Simulation summary

| Formula | Space group | Theory | Result |
|---|---|---|---|
| AgZn2MnS4 | I-42m | r2SCAN meta-GGA | Vzz(Ag) 0.28 ×10²¹ V/m²; ηQ(Ag) 0.00; Vzz(Zn) 0.28 ×10²¹ V/m²; ηQ(Zn) 0.00; unsigned quadrupole coupling constant (QCC) of Zn 0.814 MHz; maximum zinc nuclear quadrupole resonance (NQR) frequency 0.244 MHz |
| titanium manganese antimonide (Ti₅MnSb₂) | I4/mcm | r2SCAN meta-GGA | Vzz(Mn) -2.66 ×10²¹ V/m²; ηQ(Mn) 0.00; unsigned quadrupole coupling constant (QCC) of Mn 21.3 MHz; maximum manganese nuclear quadrupole resonance (NQR) frequency 6.38 MHz; Vzz(Sb) 13.5 ×10²¹ V/m²; ηQ(Sb) 0.93 |
| rhodium titanium selenide (RhTi₂Se₆) | C2/m | r2SCAN+rVV10 | Vzz(Rh) 4.81 ×10²¹ V/m²; ηQ(Rh) 0.04; Vzz(Ti) -3.64 ×10²¹ V/m²; ηQ(Ti) 0.32; unsigned quadrupole coupling constant (QCC) of Ti 21.7 MHz; maximum titanium nuclear quadrupole resonance (NQR) frequency 4.61 MHz |
| Ca2AgAu2Zn | Ibam | r2SCAN meta-GGA | Vzz(Ca) 0.45 ×10²¹ V/m²; ηQ(Ca) 0.48; unsigned quadrupole coupling constant (QCC) of Ca 0.445 MHz; maximum calcium nuclear quadrupole resonance (NQR) frequency 0.093 MHz; Vzz(Ag) 1.98 ×10²¹ V/m²; ηQ(Ag) 0.83 |
| Mn₂CoRh₉ intermetallic | P4/mmm | r2SCAN meta-GGA | Vzz(Mn) -0.60 ×10²¹ V/m²; ηQ(Mn) 0.00; unsigned quadrupole coupling constant (QCC) of Mn 4.80 MHz; maximum manganese nuclear quadrupole resonance (NQR) frequency 1.44 MHz; Vzz(Co) 3.46 ×10²¹ V/m²; ηQ(Co) 0.00 |
| strontium silver copper fluoride (SrAgCu₂F₈) | I4̄ | r2SCAN+U | Vzz(Ag) -29.9 ×10²¹ V/m²; ηQ(Ag) 0.00; Vzz(Sr) 8.01 ×10²¹ V/m²; ηQ(Sr) 0.00; unsigned quadrupole coupling constant (QCC) of Sr 59.1 MHz; maximum strontium nuclear quadrupole resonance (NQR) frequency 9.85 MHz |
| YBi₂SbO₈ | Cmmm | r2SCAN meta-GGA | Vzz(Y) 14.5 ×10²¹ V/m²; ηQ(Y) 0.01; Vzz(Bi) -12.5 ×10²¹ V/m²; ηQ(Bi) 0.76; unsigned quadrupole coupling constant (QCC) of Bi 127 MHz; maximum bismuth nuclear quadrupole resonance (NQR) frequency 20.2 MHz |
| Ni₃Cu₂Al intermetallic | P3̄m1 | r2SCAN meta-GGA | Vzz(Ni) -1.66 ×10²¹ V/m²; ηQ(Ni) 0.97; unsigned quadrupole coupling constant (QCC) of Ni 6.51 MHz; maximum nickel nuclear quadrupole resonance (NQR) frequency 3.73 MHz; Vzz(Al) 0.45 ×10²¹ V/m²; ηQ(Al) 0.00 |
| cesium potassium lanthanum iodide (CsK₂LaI₆) | R3 | r2SCAN+rVV10 | Vzz(Cs) 3.85 ×10²¹ V/m²; ηQ(Cs) 0.00; unsigned quadrupole coupling constant (QCC) of Cs 0.319 MHz; maximum cesium nuclear quadrupole resonance (NQR) frequency 0.068 MHz; Vzz(La) -2.12 ×10²¹ V/m²; ηQ(La) 0.00 |
| magnesium cobalt boride (MgCo₂B₆) | Immm | r2SCAN meta-GGA | Vzz(Mg) 1.35 ×10²¹ V/m²; ηQ(Mg) 0.44; unsigned quadrupole coupling constant (QCC) of Mg 6.51 MHz; maximum magnesium nuclear quadrupole resonance (NQR) frequency 1.89 MHz; Vzz(Co) 2.64 ×10²¹ V/m²; ηQ(Co) 0.94 |
| pyrochlore Tm₂Mn₂O₇ | - | r2SCAN+U | Vzz(Mn) 2.88 ×10²¹ V/m²; ηQ(Mn) 0.00; unsigned quadrupole coupling constant (QCC) of Mn 23.0 MHz; maximum manganese nuclear quadrupole resonance (NQR) frequency 6.89 MHz |
| CuNiTe2 | P-4m2 | r2SCAN+rVV10 | Vzz(Cu) 1.58 ×10²¹ V/m²; ηQ(Cu) 0.00; unsigned quadrupole coupling constant (QCC) of Cu 8.41 MHz; maximum copper nuclear quadrupole resonance (NQR) frequency 4.21 MHz; Vzz(Ni) 2.85 ×10²¹ V/m²; ηQ(Ni) 0.00 |